Q: What does PET-OMat-S+D3(BJ) (machine-learned potential) give for Hg3Te2Se in Pm?
A: The mixing enthalpy with respect to R3m HgSe and R3m HgTe is 4.627 meV atom⁻¹.